With PBEsol, we obtain for P substituting for Si at the (111) twin boundary in MnP-type NiSi (one solute atom per 1.14 nm²) (remark: not checked against measurements; the cut leaves faces that lie above the crystal's plain ones) a change in Griffith work of interfacial separation per solute atom (Rice-Wang, negative if embrittling), solute at the energetically preferred site on either fracture surface of -0.34 eV.
Calculations on beryllium at an interstitial site (Be_i) in tantalum mononitride (No. 189) with optB86b-vdW on r2SCAN geometries (remark: not checked against measurements; may not be converged with the cell's size) yield an E_sol(Be) vs. bulk Be of 4.66 eV.
Calculations on a tin substitutional on tellurium (SnTe) in BiSbTe3 (No. 10) (ordered alloy, 2n site, 1 Sb + 2 Bi nearest neighbours at a mean 3.04 Å) with r2SCAN+rVV10 (remark: this charge state isn't settled) yield a QTAIM charge of the Sn atom with the defect in the +2 charge state of 0.45 e, a QTAIM charge of the Sn atom with the defect in the 0 charge state of 0.24 e and a QTAIM charge of the Sn atom with the defect in the -2 charge state of 0.12 e.
With G0W0@ωB97X-D3(BJ)//ωB97X-D3(BJ), we obtain for gaseous Al(vinyl) (name: vinylaluminium) a binding energy of occupied level 1, counted from the highest, with levels of like energy grouped of 8.1 eV.
With HSE06, we obtain for the silicon–zinc complex (SiAl–ZnAl) in wurtzite aluminium nitride (No. 186) (charge +1, spin 1/2, about C1 symmetry, nucleus: N with 3 Al at 1.85 to 1.89 Å and 1 Zn at 1.95 Å, 3.28 Å from the atom with the most spin) a p-projected spin magnetization within the atom's PAW sphere of 0.050 electrons.
Calculations on vacancy-compensated Nd-doped Pca2₁ ZrO2, Nd on 6.25% of cation sites and vacancies on 1.56% of O sites ((111) film, -2% epitaxial strain, one Zr30Nd2O63 SQS supercell) with PBEsol (remark: not checked against measurements) yield an average high-frequency dielectric constant ε∞ of 5.44.
Calculations on Co on Al's site in α-Al2O3 (R-3c) (net spin 0 μB at charge 0 and 1 μB at charge -1, in a metastable form at charge -1) with DD-r2SCAN (remark: a lower electronic state was found; a real capture probably passes through an excited state; such barriers missed their lab check, and real ones can be far lower) yield a Marcus-theory energy barrier to electron capture, initial charge 0 of 2.45 eV, a classical thermal barrier for hole capture from the 1D configuration-coordinate model, starting charge state -1 of 1.22 eV and a nonradiative hole capture barrier in the Marcus approximation, charge state -1 before capture of 1.06 eV.
With LAK on r2SCAN geometries, we obtain for β-Ga2O3 (space group C2/m) doped with 9.5×10²⁰ cm⁻³ Ta substituting for 2.5% of the Ga (neutral dopant in a periodic supercell, site coordinated by 6 O, undoped r2SCAN lattice parameters, Cs site symmetry, without SOC) (remark: not checked against measurements; one dopant per cell can't show mixed charge states) a free-electron-to-donor ratio n/ND of 1.
With rev-vdW-DF2//r2SCAN+rVV10, we obtain for the removal of one surface atom as InCl3(g) on Cl/In0.5Ga0.5As(110) with 5.5 Cl atoms nm⁻² adsorbed on the originally clean surface (cell area 1.46 nm²) (remark: not checked against measurements; a rebuilt layer, which a real surface needn't reach; an upper bound; the alloy is an ordered stand-in) a lowest-energy removal cost among the sites examined, any ligands taken off the surface of 2.79 eV.
With LAK on r2SCAN geometries, we obtain for a Ga atom (neighbours O at 1.87, 1.89 and 1.93 Å; nearest metal Ga at 2.98 Å; 3.31 Å from the defect) with the most spin in its sphere at an O vacancy holding one H (charge 0; as H on metal; the missing O was bonded to 2 Ga and 1 Zn; nearest metals Ga at 1.8 Å, Ga at 1.9 Å, Zn at 3.3 Å, Ga at 3.3 Å and Ga at 3.3 Å) in Ga-Zn-O in the amorphous phase (Ga:Zn at. ratio 2:1) (remark: a learned potential made the glass; the structure isn't a minimum in HSE06; it may ionize in a larger cell; this form is never the stable one in HSE06) a s contribution to the local spin moment in the PAW sphere of 0.164 electrons, a p-projected spin density integrated over the atomic PAW sphere of 0.094 electrons and a d-projected spin population within the atomic PAW sphere of 0.002 electrons.
Calculations on Sb cluster with 2 atoms on Co(0001) (lowest-energy structure found, unreacted with the surface) with r2SCAN+rVV10 (remark: this method missed its lab check) yield an island binding energy per atom with respect to well-separated adatoms (> 0 if bound) of 0.04 eV, a detachment energy of one atom to an isolated adatom of 0.09 eV and a mean adsorption energy per atom relative to free atoms (positive = exothermic) of 4.03 eV.
Calculations on an O atom (neighbours Ga at 1.86 Å (which has 4 O), In at 2.11 Å (5 O), In at 2.20 Å (6 O)) in amorphous In-Ga-Zn oxide (In:Ga:Zn = 3:2:1) (defect-free, quenched sample 5, 1 eV broadening, energy scale calibrated to ZnO's measured peak) with LAK with a full core hole on r2SCAN geometries (remark: such values missed their lab check; a learned potential made the glass) yield an E_onset (O K-edge, σ = 0.25 Mb) of 531.79 eV, a center of gravity of the O K-edge absorption from 528 to 548 eV of 538.18 eV, a position of the 1st of 4 absorption peaks at the O K edge of 533.8 eV, an O K-edge NEXAFS peak energy (2nd peak out of 4) of 536.6 eV, an O K-edge absorption peak energy (3rd of 4 peaks) of 542.0 eV and an E_peak (O K-edge XAS, peak 4 of 4) of 544.1 eV.
With PBE0-D3(BJ)//ωB97X-D3(BJ), we obtain for the gas-phase dissociation S(OH)(OtBu) → S(OtBu) + OH (remark: not checked against measurements) a BDE at 0 K of 3.01 eV.
With r2SCAN, we obtain for a free-standing wire, 0.92 nm across and running along [110], of triniobium aluminide (No. 223) (modeled as a periodic Al7Nb21 cell of 28 atoms) (remark: magnetic here, unlike the bulk, perhaps spuriously; functionals differ widely on its moments) an electronic density of states at the Fermi energy, N(EF) of 0.494 states/(eV atom).
Calculations on Sb on Si's site next to interstitial C in diamond cubic Si (Fd-3m) (in its lowest form at each charge) with HSE06 yield a lowest principal value of the elastic dipole tensor for q = -1, EF = E_VBM (positive = expansive) of 1.3 eV, an elastic dipole tensor, middle principal component, q = -1, EF at VBM, positive if the defect expands the lattice of 7.5 eV and a largest principal value of the elastic dipole tensor in charge state -1 with the Fermi level at the VBM (positive for lattice expansion) of 20.9 eV.
With HSE06//r2SCAN+rVV10, we obtain for a single V adatom on monolayer 1T-ZrS2 (remark: the same calculation in r2SCAN+rVV10 missed its lab check on barriers; the program warned about an electronic state; may depend on the cell and k-mesh; assumes that the spin changes freely along the path) an Ea for hopping along the fast-diffusion direction of 0.704 eV.